Calculated properties

At the r2SCAN level, the (100) facet of As2 Ga1 Ni7 [I4/mmm, tetragonal] (3.6 Å thick layer) (remark: doubtful: the cells may differ in a second way, such as a distortion that only some of them made, so their differences needn't come from the stated change) shows a film thickness (nucleus to nucleus) of 3.091 angstrom.
At the r2SCAN+SOC level, N3 Sc2 Zr2 [C2/m, monoclinic] shows a calculated electronic band gap of 0.00 eV.
According to mBEEF, Ir1 Ti3 [Immm, orthorhombic] has a density of states within about 0.4 eV of the Fermi energy of 0.990 states/eV per atom.
According to PBEsol, Hf_Zr in Cu1 Mg1 Rh1 Zr1 [F-43m, cubic] (1 of 8 replaced) has a density of states within about 0.4 eV of the Fermi energy of 0.705 states/eV per atom.
According to r2SCAN+SOC, Ca3 Mg7 Zn2 [R-3m, rhombohedral] has a density of states within about 0.4 eV of the Fermi energy of 0.549 states/eV per atom.
According to r2SCAN, a neutral Ga vacancy (5-fold site) in Ba2AuGa3Ge4 [P-4m2] (30-atom cell) has a mean outward relaxation of the nearest neighbours around the defect of -0.016 angstrom and a largest displacement of a host atom of 0.093 angstrom.
At the PET-OMat-S (machine-learned potential) level, Nb_Hf (site 1 of 2) in Hf2 Se8 Ta1 Ti1 [P2/m, monoclinic] (1 of 4 replaced) (remark: doubtful: it includes the strain energy of another functional's geometry) shows an energy of substitution of 1.66 eV.
According to WC, Cd6 S5 Se1 [Cm, monoclinic] has a calculated largest eigenvalue gap in the neighborhood of the Fermi level of 0.829 eV and a calculated highest occupied to lowest unoccupied eigenvalue gap of 0.829 eV.
At the PBEsol level, ordered Cd0.5Zn0.5S [I-42d, tetragonal] shows a formation energy of -0.72 eV/atom.
At the HSE06 level, C1 Ge1 Mn3 [I4/mcm, tetragonal] (remark: doubtful) shows a density of states within about 0.4 eV of the Fermi energy of 0.330 states/eV per atom, a spin polarization P close to the Fermi level of -37.74 % and a maximum local spin moment of 3.841 μ_B.
According to N12, a neutral Pb vacancy in UPb2TeO8 [P21/c] (24-atom cell, from the pure elements) (remark: doubtful: it includes the strain energy of another functional's geometry) has a formation energy of 5.09 eV.
At the mBEEF level, the (010) facet of Co2 Mn1 [Cmcm, orthorhombic] (12.7 Å thick layer) (remark: doubtful) shows a net magnetization of 2.24 Bohr magnetons per atom.
According to PBEsol, neutral antisite cerium on the iron sublattice in CeFeSi [P4/nmm] (24-atom cell) has a mean outward relaxation of the nearest neighbours around the defect of 0.360 angstrom and a largest displacement of a host atom of 0.364 angstrom.
At the r2SCAN+rVV10 level, Ti substituting for Ga in GaS [R-3m] (25% Ti) (remark: doubtful: the moment doesn't fit the electron count, so bands are partly filled on this k-mesh) shows a cell spin magnetic moment of 0.714 μ_B and a maximum local spin moment of 0.506 μ_B.
According to HSE06, Ag4 Ge2 Sr1 [Cmmm, orthorhombic] (remark: doubtful: it includes the strain energy of another functional's geometry) has a formation energy of -0.21 eV/atom.
According to PET-OMat-S+D3(BJ) (machine-learned potential), neutral Sn_i in I6 Sn1 Sr2 [R-3m, rhombohedral] (vs. pure elements, 36 atoms/cell) has a formation energy of 2.44 eV.
At the r2SCAN level, the (100) facet of Fe5 Rh1 [C2/m, monoclinic] (17.2 Å thick layer) shows a net magnetization of 2.54 Bohr magnetons per atom.
At the r2SCAN level, Ir1 Ru1 [Pmma, orthorhombic] shows a density of states within about 0.2 eV of the Fermi energy of 0.883 states/eV per atom and a ⟨v_F⟩ of 5.132 10⁵ m/s.
According to DD-r2SCANH, Ru substituting for Be in wurtzite BeO [P63mc] (25% Ru) has a calculated highest occupied to lowest unoccupied eigenvalue gap of 3.006 eV.
According to HSE06, neutral V_F (site 1 of 3) in Cs1 F7 Y2 [Cmmm, orthorhombic] (supercell of 40 atoms) has a mean outward relaxation of the nearest neighbours around the defect of 0.039 angstrom and a largest displacement of a host atom of 0.052 angstrom.
According to HSE06, the (100) surface of BaCaPt [P4/nmm] (9.4 Å film) has a calculated electronic band gap of 0.00 eV.
According to PBEsol, the (010) facet of ordered AlAs0.5Sb0.5 [R-3m, rhombohedral] (5.7 Å thick layer) has a nearest-neighbor distance averaged over all atoms of 2.603 angstrom, a film thickness (nucleus to nucleus) of 4.019 angstrom and a minimum interatomic distance of 2.522 angstrom.
At the r2SCAN level, Ge1 Hf1 Si1 Ti1 [P21/m, monoclinic] shows a density of states within about 0.2 eV of the Fermi energy of 0.367 states/eV per atom.
According to r2SCAN, Br3 Cl1 I2 Rb2 W1 [Fmm2, orthorhombic] has a crystallographic density D_x of 4.656 g cm⁻³, a nearest-neighbor distance averaged over all atoms of 2.820 angstrom, an a-axis lattice constant of 10.96 angstrom, a b-axis length of 11.00 angstrom, a lattice constant c of 10.45 angstrom and a nearest-neighbor distance averaged over Br atoms of 2.533 angstrom.